Computed values

| Formula | Symmetry | System | Method | Remark | Result |
|---|---|---|---|---|---|
| Cl atom loss from gaseous HfCl₃(NH₃) to form HfCl₂(NH₃) | - | - | r²SCAN-D4//ωB97X-D3(BJ) | not checked against measurements | bond dissociation energy (BDE) at 0 K 5.49 eV |
| zinc-blende Si₀.₅Ge₀.₅ | - | Ge self-interstitial, an ordered alloy, charge +1, spin 1/2, about Cs symmetry, nucleus: Si with 4 Ge at 2.42 to 2.44 Å, 2.84 Å from the atom with the most spin | HSE06 hybrid DFT | this charge is never the stable one; the isotropic part lacks core polarization | ²⁹Si principal hyperfine coupling constant (smallest in magnitude) -58.4 MHz; middle principal silicon-29 HFC value by magnitude -60.1 MHz; largest-magnitude principal value of the ²⁹Si hyperfine tensor -60.2 MHz |
| TeTl | #140 | r2SCAN structure | PBEsol + Boltzmann transport with a constant relaxation time | the same calculation in r2SCAN missed its lab check on Hall coefficients for a constant mean free path; without dispersion, so weakly bound layers or chains may lie too far apart; a component's sign depends on the scattering that is assumed; so anisotropic that a polycrystal's value can lie far from the mean | ordinary low-field Hall coefficient RH for B ∥ a at 295 K (negative for electrons) -4.61 ×10⁻¹⁰ m³/C; ordinary weak-field Hall coefficient at 295 K with the field along the c axis (negative for electron-like carriers) 19.3 ×10⁻¹⁰ m³/C; directional mean of the ordinary Hall coefficient for ωcτ ≪ 1 at 295 K (RH < 0 for electrons) 3.37 ×10⁻¹⁰ m³/C |
| a-In–Ga–Zn–O with cation ratio In:Ga:Zn = 1:3:2 | - | Ga atom (neighbours O at 1.88, 1.89 and 1.90 Å; H at 1.54 Å; nearest metal Ga at 3.01 Å; 1.54 Å from the defect) at an O vacancy holding two H (charge 0; as two H on metals; the missing O was bonded to 1 In, 1 Ga and 2 Zn; nearest metals Zn at 1.7 Å, Ga at 1.9 Å, Zn at 2.3 Å, In at 2.4 Å and Zn at 3.5 Å) | LAK ΔSCF on r²SCAN geometries | not checked against measurements; a learned potential made the glass | Ga 2p chemical shift in binding energy, referenced to the average of all Ga sites in the defect-free film 0.57 eV |
| amorphous In-Ga oxide (In:Ga = 1:2) | - | O atom (neighbours Ga at 2.07 Å (which has 5 O), In at 2.19 Å (5 O), In at 2.24 Å (6 O), In at 2.57 Å (6 O); 1.59 Å from the defect) at an O vacancy (charge +1; the missing O was bonded to 1 In and 2 Ga; nearest metals Ga at 1.7 Å, In at 1.9 Å, Ga at 2.3 Å, In at 2.7 Å and Ga at 3.5 Å) | HSE06 on r²SCAN geometries | a learned potential made the glass; this form is never the stable one in HSE06 | atomic s spin population ρs in the PAW sphere 0.013 electrons; np↑ − np↓ within the atomic PAW sphere 0.063 electrons |
| N(CH₃)₃_ads → CH₃N(CH₂)CH₃_ads + H_ads on aluminum-terminated theta-phase CuAl₂(001) | - | - | harmonic transition-state theory on r²SCAN+rVV10//rev-vdW-DF2 | the same calculation in rev-vdW-DF2 missed its lab check on barriers | log10 of the rate constant of the forward reaction in s⁻¹ at 200 °C -1.4; log10 of the rate constant of the forward reaction in s⁻¹ at 300 °C 1.0; log10 of the rate constant of the forward reaction in s⁻¹ at 400 °C 2.8; base-10 logarithm of the per-site reverse rate constant in s⁻¹ at 300 °C and unit coverages 2.9; log10 of the probability of reaction per surface impingement from the gas at 300 °C -7.1 |
| a-In–Ga–Zn–O with cation ratio In:Ga:Zn = 5:1:6 | - | O atom (of a hydroxyl; neighbours Zn at 2.02 Å (which has 4 O), In at 2.13 Å (5 O), In at 2.52 Å (6 O); H at 1.014 Å; 1.01 Å from the defect) at interstitial H (charge +1; as a hydroxyl; nearest metals Zn at 2.5 Å, In at 2.5 Å, Ga at 2.6 Å, Zn at 2.7 Å and Zn at 3.0 Å) | LAK with a full core hole on r²SCAN geometries | such values missed their lab check; a learned potential made the glass; includes a lasting rearrangement of the glass | change in oxygen K-edge X-ray absorption onset energy from that of the same atom without the defect 2.04 eV; E_centroid(with defect) − E_centroid(without defect) for the same atom's O K-edge absorption 1.15 eV |
| vacant O site in a stack of (010)-oriented monoclinic HfO₂ between TiN(001) contacts with 7.5×10¹⁴ more O atoms per cm² | - | 7.4 Å from the electrode's outer plane at interface 1, in the monoclinic HfO2, at a site bonded to 3 Hf, 9.4×10¹³ per cm² | HSE06 hybrid DFT | one site in one model; another charge is nearly as low | charge state at the electrode Fermi level 1 e; Bader electron transfer from the defect to the electrode 0.37; minimum Hf–Hf separation across the vacancy 3.41 angstrom |
| Al₂Ti | #65 | V_Al–V_Ti complex, with the a axis shorter than b | DFT (PBEsol) | the same calculation in r2SCAN missed its lab check on diffusion in compounds; a lower path may exist | Em (∥ a) 1.46 eV; activation energy for diffusion along a (formation + migration), stoichiometric crystal at 300 °C 4.51 eV; a-direction migration barrier Em (reference: lowest metastable intermediate on the path) 1.02 eV; Em along b 1.47 eV; activation energy for diffusion along b (formation + migration), stoichiometric crystal at 300 °C 4.51 eV; activation energy for migration along [001] 1.68 eV |
| one Rh atom on free-standing monolayer 1T-PtSe2 with one Pt vacancy | - | - | RPBE on r²SCAN+rVV10 geometries | not checked against measurements; may not be converged; a trap on the path costs more to leave; from below, a trap on the path costs more to leave; leaving the opening costs more | through-layer migration barrier for an atom landing on the upper face, relative to its landing site 0.29 eV; crossing barrier from the lower face to the upper face, with the landed adatom as initial state 2.97 eV |
| CH₂NH on the (111) surface of copper | - | - | rev-vdW-DF2 | this method missed its lab check on binding energies | adsorption free energy in the harmonic approximation at 200 °C and 10 Pa 0.43 eV; adsorption free energy in the harmonic approximation at 300 °C and 10 Pa 0.66 eV; adsorption free energy in the harmonic approximation at 400 °C and 10 Pa 0.89 eV |
| dissociation of adsorbed Si₃H₈ into SiH₃SiH₂SiH₂* and H* on Si-terminated NiSi₂(111) | - | - | optB88-vdW//rev-vdW-DF2 | not checked against measurements | ΔrE for separately adsorbed species -0.70 eV |
| gas-phase ion-pair formation e⁻ + TiEtCl → TiCl⁻ + C2H5⁺ + e⁻ | - | - | r²SCAN-D4//ωB97X-D3(BJ) | not checked against measurements | thermochemical threshold at 0 K 9.82 eV |
| layered hexagonal (held flat) AlN with Mg on 16.7% of the cation sites and Ta on 8.33% of the cation sites | - | clamped to the wurtzite phase's (0001) plane at +1% biaxial strain, one quasi-random Al36Mg8Ta4N48 cell | DFT (PBEsol) | not checked against measurements | ΔE relative to the wurtzite film 214.4 meV per formula unit |
| bare (111) surface of Cu₂O | - | ordered monolayer of the thiol C6H6S (R-SH → RS* + H*, R = phenyl, H* on a surface anion), 4.84 molecules per nm², 3 per cell | rev-vdW-DF2 | this kind of calculation missed its lab check; a non-stoichiometric surface may be more stable; the molecules pull a cation off the surface, and may etch it | monolayer height, measured from the uncoated surface's highest atom to the molecules' highest atom with H omitted 5.5 angstrom |
| a-In–Ga–Zn–O with cation ratio In:Ga:Zn = 1:3:6 | - | Zn atom (bonded to 4 O; 2.79 Å from the defect) at an O vacancy holding one H (charge -1; as H on metal; the missing O was bonded to 1 In and 2 Zn; nearest metals Zn at 1.8 Å, In at 2.1 Å, Zn at 2.8 Å, Zn at 2.8 Å and Zn at 3.0 Å) | r2SCAN meta-GGA | not checked against measurements; a learned potential made the glass; it may ionize in a larger cell; metals trap two of the electrons, and in HSE06 such forms are almost never as stable as charge +1; without the cell's charged background, about 0.2 eV higher per unit of positive charge; with the core hole its sign may differ | Zn 1s binding energy shift in the initial-state approximation, relative to the Zn mean in the pristine film -0.20 eV; initial-state Zn 1s core-level binding energy shift relative to the same atom in the defect-free structure -0.20 eV |
| reaction MoH2Cp2* → MoH2(cyclo[CCHCHCHCH])(Cp)* + H* on Mo(110) precovered with 1.1 (Cp) per nm² | - | 1.75 nm² cell | harmonic transition-state theory on r²SCAN+rVV10//rev-vdW-DF2 | the same calculation in rev-vdW-DF2 missed its lab check on clean surfaces' barriers; it may split as it lands; may be too fast, as any rise to the separated fragments isn't counted | log10 of the rate constant of the forward reaction in s⁻¹ at 200 °C 4.3; log10 of the rate constant of the forward reaction in s⁻¹ at 300 °C 5.9; log10 of the rate constant of the forward reaction in s⁻¹ at 400 °C 7.0 |
| surface reaction CH₃CH₂CHC_ads → CH₃CHCHC_ads + H_ads on CoSi(100), Co/Si termination | - | - | r²SCAN+rVV10//rev-vdW-DF2 | not checked against measurements; the slab's lower magnetic state isn't used | ΔrE for separately adsorbed species 0.06 eV |
| Mo(NH₃)(OH)(H₂O)₄²⁺ (aq) | - | octahedral, quartet | ωB97M-V/SMD//B3LYP-D4 with 12 explicit outer waters | - | total outer-water charge (IAO) 0.48 e |
| TiO₂ in the rutile structure with Ti partially replaced by Al and P (1 and 1, respectively, in 16 formula units) | - | lowest arrangement found, stress-free, space group P1, the ideal rutile cell's axes a ≤ b, single domain at 0 K and fixed strain | DFT-LDA | the same calculation in r2SCAN+rVV10 missed its lab check; the rutile cell can't hold a distortion that may lower it; the cell is polar, so this may be a frozen ferroelectric's response; undoped rutile TiO2 comes out much too soft | orientationally averaged static dielectric constant 106; a-axis static dielectric constant 92.3; εb(0) 91.9; static dielectric tensor component εcc 133 |
| bare W(110) | - | MoOF4 adsorbed on a full inhibitor layer of aniline (bound by aniline → C6H6N* + ½ H2; 2.0 per nm²), less one molecule per cell,, 1.48 nm² cell, gas at 10 Pa | transition-state theory on r²SCAN+rVV10 | not checked against measurements; with estimated vibrations | log10 of the equilibrium fractional coverage by the intact molecule at 400 °C, ignoring reactions 0.0 |
| the reaction AlH(acac)* → Al(acac)* + H* on Rh(111) | - | acac: acetylacetonate | harmonic transition-state theory on optB88-vdW//rev-vdW-DF2 | the same calculation in rev-vdW-DF2 missed its lab check on barriers | log10 of the rate constant of the forward reaction in s⁻¹ at 200 °C 12.6; log10 of the rate constant of the forward reaction in s⁻¹ at 300 °C 12.7; log10 of the rate constant of the forward reaction in s⁻¹ at 400 °C 12.8; base-10 logarithm of the per-site reverse rate constant in s⁻¹ at 300 °C and unit coverages 13.1 |
| Al₃Y | #194 | vacant Y site | RPBE + transition-state theory with r²SCAN vibrations | the same calculation in r2SCAN missed its lab check on diffusion in compounds; a lower path may exist; an unusually large prefactor, for which the harmonic approximation is untested | log10 D_defect (cm²/s) at 300 °C, in-plane (⊥ c) -27.0 |
| a-Al₂O₃ on a-Si₃N₄ | - | N atom (bonded to 2 Si at 1.70 to 1.71 Å and 1 Al at 1.82 Å; 1.5 Å into the amorphous Si3N4 from the interface) in a stack | HSE06 hybrid DFT | one small model of the interface | IAO partial charge on N in the ground state -1.11 e |